DFT results

- H diffusion along the symmetric tilt grain boundary of hcp Ru with boundary plane (11-21) and tilt axis [1-100]: GGA-PBEsol (remark: the same calculation in r2SCAN missed its lab check) segregation energy relative to the most stable site in bulk Ru (negative = favourable) 0.01 eV